Computed values

Task: estimate the transition-state theory on rev-vdW-DF2//r²SCAN+rVV10 result for (tert-butyl)(dimethylamino)dimethylsilane adsorbed on amorphous Si3N4 with 4.3 NH2 and 4.3 NH per nm² (1.16 nm² cell) (remark: not checked against measurements; one patch of a glass that a learned potential made; the slab has a lower form).
Answer: log10 of the rate constant of molecular desorption in s⁻¹ (150 °C) 12.3

Task: estimate the transition-state theory on rev-vdW-DF2//r²SCAN+rVV10 result for tetrakis(dimethylamido)hafnium adsorbed on a full inhibitor layer of acetylacetone (enol) (bound by Hacac → C5H7O2* + ½ H2; 2.7 per nm²), less one molecule per cell, on bare W(110) slab (1.48 nm² surface unit cell) (remark: not checked against measurements; with estimated vibrations).
Answer: log10 of the rate constant of molecular desorption in s⁻¹ (150 °C) 11.8

Q: What does transition-state theory on optB88-vdW//r²SCAN+rVV10 give for tricarbonyl(trimethylenemethane)ruthenium adsorbed on a full inhibitor layer of trimethoxy(propyl)silane (bound by Si(nPr)(OMe)3 → SiC5H13O2* + CH3O*; 1.7 per nm²) on clean TiN(100) surface (1.78 nm² surface unit cell) (remark: not checked against measurements; its electronic state is in doubt; with estimated vibrations)?
A: The log10 of the rate constant of molecular desorption in s⁻¹ (150 °C) is 11.3 and the log10 of the rate constant of molecular desorption in s⁻¹ (250 °C) is 12.5.

Q: What does transition-state theory on optB88-vdW//r²SCAN+rVV10 give for tetrakis(dimethylamido)hafnium adsorbed on a full inhibitor layer of 1,2,4-triazole (bound by triazole + OH* → C2H2N3* + H2O; 4.2 per nm²), less one molecule per cell, on amorphous HfO₂ with 6.7×10¹⁴ OH/cm² (1.19 nm² surface unit cell) (remark: not checked against measurements; one patch of a glass that a learned potential made; with estimated vibrations)?
A: The log10 of the rate constant of molecular desorption in s⁻¹ (150 °C) is 11.0.

Q: What does transition-state theory on optB88-vdW//r²SCAN+rVV10 give for tricarbonyl(trimethylenemethane)ruthenium adsorbed on a full inhibitor layer of aniline (bound by aniline + OH* → C6H6N* + H2O; 3.9 per nm²) on amorphous Ta₂O₅ with 4.7×10¹⁴ OH/cm² (1.27 nm² surface unit cell) (remark: not checked against measurements; one patch of a glass that a learned potential made; the slab has a lower form; with estimated vibrations)?
A: The log10 of the rate constant of molecular desorption in s⁻¹ (150 °C) is 10.1, the log10 of the rate constant of molecular desorption in s⁻¹ (250 °C) is 11.5 and the log10 of the rate constant of molecular desorption in s⁻¹ (350 °C) is 12.5.

Task: estimate the transition-state theory on r²SCAN+rVV10 result for tetrakis(dimethylamido)hafnium adsorbed on a full inhibitor layer of bis(dimethylamino)dimethylsilane (bound by SiMe2(NMe2)2 → SiC6H17N2* + ½ H2; 2.0 per nm²) on bare Mo(110) slab (1.54 nm² surface unit cell) (remark: not checked against measurements; with estimated vibrations).
Answer: log10 of the rate constant of molecular desorption in s⁻¹ (150 °C) 12.3

Q: What does transition-state theory on ωB97M-V//r²SCAN+rVV10 give for tetrakis(dimethylamido)hafnium adsorbed on a full inhibitor layer of methanesulfonic acid (bound by MeSO3H + OH* → CH3SO3* + H2O; 3.4 per nm²) on amorphous SiO2 with 4.1 OH per nm² (1.45 nm² cell) (remark: not checked against measurements; one patch of a glass that a learned potential made; the adsorbed precursor has a lower state, perhaps behind a barrier; the slab has a lower form; with estimated vibrations)?
A: The log10 of the rate constant of molecular desorption in s⁻¹ (150 °C) is 11.4.

Q: What does transition-state theory on optB88-vdW//r²SCAN+rVV10 give for methoxo(methyl)bis(methylcyclopentadienyl)hafnium adsorbed on a full inhibitor layer of ethanol (bound by EtOH → C2H5O* + ½ H2; 5.7 per nm²) on bare Ru(0001) slab (1.57 nm² surface unit cell) (remark: not checked against measurements; with estimated vibrations)?
A: The log10 of the rate constant of molecular desorption in s⁻¹ (150 °C) is 10.1, the log10 of the rate constant of molecular desorption in s⁻¹ (250 °C) is 11.8 and the log10 of the rate constant of molecular desorption in s⁻¹ (350 °C) is 12.9.

Task: estimate the transition-state theory on HSE06-D3(BJ)//r²SCAN+rVV10 result for HfCl4 adsorbed on a full inhibitor layer of (dimethylamino)trimethylsilane (bound by SiMe3(NMe2) + H* → SiC3H9* + C2H7N; 2.5 per nm²) on amorphous Si2N2O with 1.7 NH2, 3.4 OH and 3.4 NH per nm² (1.18 nm² cell) (remark: not checked against measurements; one patch of a glass that a learned potential made; the slab has a lower form; with estimated vibrations).
Answer: log10 of the rate constant of molecular desorption in s⁻¹ (150 °C) 11.0 and log10 of the rate constant of molecular desorption in s⁻¹ (250 °C) 12.4

Task: estimate the transition-state theory on r²SCAN+rVV10 result for (cyclopentadienyl)tris(dimethylamido)hafnium adsorbed on H-passivated Si(100)-2×1 with each dimer atom bonded to one H (1.18 nm² surface unit cell) (remark: not checked against measurements).
Answer: log10 of the rate constant of molecular desorption in s⁻¹ (150 °C) 12.3

Q: What does transition-state theory on rev-vdW-DF2//r²SCAN+rVV10 give for H2O adsorbed on a full inhibitor layer of ethanethiol (bound by EtSH → C2H5S* + ½ H2; 6.1 per nm²) on bare Cu(111) slab (1.48 nm² surface unit cell) (remark: r2SCAN+rVV10 missed its lab check on layers' densities and losses)?
A: The log10 of the rate constant of molecular desorption in s⁻¹ (450 °C) is 13.2.

Q: What does transition-state theory on HSE06-D3(BJ)//r²SCAN+rVV10 give for tetrakis(dimethylamido)hafnium adsorbed on a full inhibitor layer of (dimethylamino)trimethylsilane (bound by SiMe3(NMe2) + H* → SiC3H9* + C2H7N; 2.7 per nm²) on amorphous WO3 with 4.1 OH per nm² (a model of tungsten's native oxide) (1.46 nm² cell) (remark: not checked against measurements; one patch of a glass that a learned potential made; with estimated vibrations)?
A: The log10 of the rate constant of molecular desorption in s⁻¹ (150 °C) is 11.4 and the log10 of the rate constant of molecular desorption in s⁻¹ (250 °C) is 12.9.